Simulation summary

- Ta4N4SeS3 [I4mm, No. 107], neutral missing sulfur atom (next to 4 N, 2 S, 2 Se and 5 Ta), supercell size: 24 atoms, reference: pure elements: PET-MAD-S 1.6 (machine-learned potential) defect formation energy 0.67 eV
- MgSn5O6 [Pmm2], sheet, 2 layers: HSE06@PBE computed direct band gap 2.212 eV
- Nb2CN(10-10) surface [R-3m, No. 166], 5.4 Å thick film: PBE density of electronic states g(E) within roughly 0.2 eV on either side of the Fermi level 0.455 states/eV per atom
- Hf6ZrMoN4 [Imm2, No. 44]: PBE mass density 12.03 g/cm^3, mean distance to the closest neighbouring atom 2.195 Å, lattice parameter along the a axis 6.456 Å, cell length b 7.550 Å, c-axis lattice parameter 7.444 Å, average nearest-neighbor distance around Zr (CN = 3) 2.242 Å
- InCu2Sb(11-20) surface [P-6m2, No. 187], 10.5 Å thick film: PET-OMat-S (machine-learned potential) γ_surf 0.77 J/m2
- ordered Hf0.5Ti1.5N(010) surface [Amm2, No. 38], 13.9 Å thick film: rev-vdW-DF2 density of electronic states g(E) within roughly 0.2 eV on either side of the Fermi level 0.693 states/eV per atom
- SnPtS2Se2 [P3m1], Nb substituting for Sn, 1 in 4: LDA (remark: doubtful: it includes the strain energy of another functional's geometry) ΔE_sub -1.39 eV
- CdInAlO4 [Imma, No. 74]: r²SCAN computed band-gap energy 2.02 eV
- zinc-blende Si0.5Ge0.5(110) surface [F-43m, No. 216], 11.8 Å slab, dangling bonds saturated with H: r²SCAN excess energy per unit surface area vs. the bulk and free H2 molecules 0.232 J/m2
- Ga3PBi2 [Imm2, No. 44]: PBEsol density of electronic states g(E) within roughly 0.2 eV on either side of the Fermi level 0.076 states/eV per atom
- TaMoSe4 [P-6m2], As substituting for Se (next to 3 Mo), 1 in 16: PBE+D3(BJ) ΔE_sub 1.20 eV
- L12 AuCu3 [Pm-3m], (111) surface, 8.6 Å film: PW91 computed band-gap energy 0.00 eV [experimental value: bulk AuCu3 (Pm-3m): band gap 0 eV (a metal, no gap)]
- TaGe2 [P3212], neutral Ta-on-Ge antisite, 27-atom cell: PBEsol mean radial displacement of the defect's first coordination shell (positive outward) 0.008 Å, maximum host-atom displacement 0.110 Å
- Bi3SbTe6 [Cm, No. 8], sheet, 2-layer stack: PBE+D3(BJ) (remark: doubtful) ionization energy 4.85 eV
- In3NP2 [P3m1, No. 156]: r2SCAN+rVV10 (remark: doubtful: it includes the strain energy of another functional's geometry) ΔE_f -0.12 eV per atom
- corundum-type indium oxide(0001) surface, 7.4 Å thick film: PBE ionization energy 6.55 eV [experimental value: In2O3 (Ia-3): ionisation energy 8.15 eV]